Computed values

r2SCAN+rVV10 gives TaBO4(110) on SrTiO3(100) a work of separation per unit area of 1.31 J m-2, a shortest distance across the interface of 1.93 angstrom and an interface dipole (ID) of 1.39 eV.

r2SCAN+rVV10 gives Ru(10-10) on MgO(100) a shortest distance across the interface of 2.35 angstrom and an interface dipole (ID) of 1.82 eV.

r2SCAN+rVV10 predicts that NdCd(110) on ZnF2(110) has a shortest distance across the interface of 2.36 angstrom and an interface dipole (ID) of -1.79 eV.

r2SCAN+rVV10 gives P6/mmm ScB2(10-11) on F-43m ZnS(110) a shortest distance across the interface of 1.94 angstrom and an interface dipole (ID) of -0.806 eV.

r2SCAN+rVV10 with HSE06 band edges predicts that a film of Ta2B(001) on AlAs(100) (remark: this method failed a lab check: a barrier's change between two metals on one substrate) has an n-SBH of 1.08 eV and a p-SBH of 0.900 eV.

r2SCAN+rVV10 gives LiBr(100) on AgAlTe2(101) a work of separation per unit area of 0.175 J m-2, a shortest distance across the interface of 2.46 angstrom and an interface dipole (ID) of -0.766 eV.

r2SCAN+rVV10 with HSE06 band edges predicts that a film of LiF(100) on KF(100) has a VBO (film − the substrate) of -0.713 eV and a CBO (film − the substrate) of 2.74 eV.

r2SCAN gives Cs2RbAgGe9 [P4] a cell volume per atom of 36.7 Å3/atom.

r2SCAN+rVV10 predicts that P41212 Ti5Si4(001) on P42/mnm MgF2(100), fit 2 has a shortest distance across the interface of 1.94 angstrom and an interface dipole (ID) of -0.812 eV.

r2SCAN+rVV10 predicts that In(101) on CaCd2P2(0001) (remark: this method failed a lab check: work of separation) has a work of separation per unit area of 0.787 J m-2.

r2SCAN gives the (021) surface of Lu2Hf4Ga3N3 [Cmcm] a surface energy σ of 1.77 J m-2.

r2SCAN+rVV10 predicts that the tetragonal zirconia-structured HfO2(101)–Cd(0001) interface (remark: this method failed a lab check: a work of adhesion's change between two substrates) has an interface separation energy of 0.490 J m-2 and an adhesion work (no more than twice the surface energy of the metal) of 0.491 J m-2.

r2SCAN gives YBiHf2O8 [P1] a modulus of rigidity (G) of 77 GPa and a Young's modulus of elasticity of 200 GPa.

r2SCAN+rVV10 predicts that Ta2Te3 in bilayer form has a perpendicular interlayer spring constant per unit area (k_⊥) of 65.0 GPa/nm, a tangential stiffness of 17.2 GPa/nm and a z_min(upper-layer nuclei) − z_max(lower-layer nuclei) of 2.42 angstrom.

r2SCAN+rVV10 predicts that BiTaO4(100) on SrCaSi(101) has a work of separation per unit area of 2.20 J m-2, a shortest distance across the interface of 2.20 angstrom and an interface dipole (ID) of 1.16 eV.

r2SCAN+rVV10 gives P-3m1 Ag2F(10-10) on R-3c Al2O3(11-23) a shortest distance across the interface of 1.71 angstrom and an interface dipole (ID) of 0.0327 eV.

r2SCAN+rVV10 with HSE06 band edges predicts that a film of monoclinic Ga2O3(100) on Mg2SiO4(100) has a VBO (film − the substrate) of -0.121 eV and a CBO (film − the substrate) of -2.73 eV.

r2SCAN+rVV10 predicts that P63/mmc WB2(10-12) on Fm-3m PbS(100) has a shortest distance across the interface of 1.90 angstrom and an interface dipole (ID) of 0.955 eV.

r2SCAN with hybrid band edges gives a-B0.8Al0.2O1.5/GaN (remark: a learned potential made the glass) a VBO (semiconductor − the insulator) of 1.71 eV.

r2SCAN+rVV10 predicts that SrHg(111) on ScAl3N4(010) [wurtzite (11-20)] has a shortest distance across the interface of 2.47 angstrom and an interface dipole (ID) of -0.0481 eV.

r2SCAN predicts that Ba2HfTiO6 [Fm-3m] has an E_form of -3.53 eV atom⁻¹.

r2SCAN+rVV10 with HSE06 band edges predicts that a film of Li2O(111) on BeSiN2(100) has a VBO (film − the substrate) of -0.837 eV and a CBO (film − the substrate) of -0.673 eV.

r2SCAN+rVV10 gives Fm-3m Pt(111) on R-3c Ni3C(01-12) a work of separation per unit area of 4.28 J m-2, a shortest distance across the interface of 2.42 angstrom and a junction contact potential of 1.22 eV.

r2SCAN with HSE06 band edges predicts that a-HfO2 with a Re metal gate (remark: a learned potential made the glass; doubtful) has a p-SBH of 3.72 eV.

r2SCAN+rVV10 with HSE06 band edges gives a film of cubic CuI(110) on CuGaS2(110) a VBO (film − the substrate) of 0.114 eV and a CBO (film − the substrate) of 0.486 eV.

r2SCAN+rVV10 with HSE06 band edges predicts that a film of RbCl(100) on AgYTe2(001), coincidence cell 2 has a VBO (film − the substrate) of -3.24 eV and a CBO (film − the substrate) of 1.62 eV.

r2SCAN gives a-Al2O3 with an Ir3Ta metal gate (remark: a learned potential made the glass; this method failed a lab check: effective work function on HfO₂) a metal gate effective work function of 4.76 eV.

r2SCAN+rVV10 with HSE06 band edges predicts that a film of NdSe(100) on GaSb(100), coincidence cell 2 (remark: this method failed a lab check: a barrier's change between two metals on one substrate; 4f levels left out) has an n-SBH of 0.200 eV and a p-SBH of 0.414 eV.

r2SCAN+rVV10 gives Al(110) on K2PtCl6(110) a shortest distance across the interface of 2.20 angstrom and an interface dipole (ID) of -1.21 eV.

r2SCAN+rVV10 gives TbMg(100) on CdF2(111), coincidence cell 3 a shortest distance across the interface of 2.12 angstrom and an interface dipole (ID) of -1.47 eV.

r2SCAN+rVV10 predicts that Ru(0001) on LaCrO3(110) (remark: this method failed a lab check: work of separation) has a work of separation per unit area of 1.60 J m-2.

r2SCAN+rVV10 with HSE06 band edges predicts that F-43m CdS(110) on F-43m AlP(100) has a VBO (film − the substrate) of -0.372 eV and a CBO (film − the substrate) of -0.527 eV.